* rutile IrO2, Pt on the Ir site (Pt_Ir), 1 of 8 replaced: r2SCAN lattice constant a 4.495 angstrom, c-axis lattice parameter 3.162 angstrom, average nearest-neighbor distance at the 6-coordinate dopant site 1.999 angstrom, ΔV_atom/V_atom 0.343 %
* rhombohedral TiNb2Ru4Al in R-3m, rhombohedral, neutral C interstitial defect (C_i), 32-atom supercell: PBEsol average DOS within approximately ±0.4 eV of the Fermi level 0.402 states/eV per atom
* cubic HfFePtAl in F-43m, cubic: HSE06 average DOS within approximately ±0.4 eV of the Fermi level 0.379 states/eV per atom, spin polarization around the Fermi energy 12.38 %, maximum atom-resolved spin moment 1.680 Bohr magnetons
* Ba2NF in R-3m, (10-10) surface, 10.2 Å film: PBEsol E_surf 0.71 J m⁻²
* orthorhombic Sn2ZnO3 in Pmmn, orthorhombic, ultrathin sheet, 1L: r2SCAN+D3(BJ) ΔH_f -1.25 eV per atom
* Nb2Co3Sn, (10-10) film, about 9 Å thick (on the ordered crystal's own axes): r2SCAN average DOS within approximately ±0.2 eV of the Fermi level 1.141 states/eV per atom
* orthorhombic NiPtAl in Pnma, orthorhombic: vdW-DF2 (remark: doubtful: it includes the strain energy of another functional's geometry) ΔH_f -0.65 eV per atom
* VCrFe2 in F-43m: PBEsol ΔH_f -0.04 eV per atom
* Co2ZnGe in P4/mmm, (110) surface, 6.0 Å film: MACE-MPA-0 (machine-learned potential) E_surf 1.30 J m⁻²
* tetragonal Ca3Mg4La in P4/mmm, tetragonal: MACE-MPA-0 (machine-learned potential) (remark: without LO-TO splitting) highest phonon wavenumber at q = 0 (without LO–TO splitting) 196 cm^-1
* monoclinic RhPoBr in C2/m, monoclinic: optB88-vdW (remark: without LO-TO splitting) highest phonon wavenumber at q = 0 (without LO–TO splitting) 199 cm^-1
* Fe2P2O7, (010) film, about 12 Å thick: HISS maximum atom-resolved spin moment 3.590 Bohr magnetons
* Ta2WSe4Te2 in P3m1, S substituting for Te (site 1 of 2), 1 in 8: r2SCAN+rVV10 (remark: doubtful: the cells may differ in a second way, such as a distortion that only some of them made, so their differences needn't come from the stated change) average DOS within approximately ±0.4 eV of the Fermi level 0.480 states/eV per atom
* hexagonal Pd6Ge2As in P-62m, hexagonal: HSE06 average DOS within approximately ±0.2 eV of the Fermi level 0.151 states/eV per atom
* Ti10AlGa in C2/m: PET-OMat-S (machine-learned potential) V/N 16.9 Å3/atom
* tetragonal Y3Pd2 in P4/mbm, tetragonal, neutral Y interstitial (Y_i), 30-atom host supercell, Pd-rich regime: MS-B86bl (remark: doubtful: it includes the strain energy of another functional's geometry) formation energy E_f 4.00 eV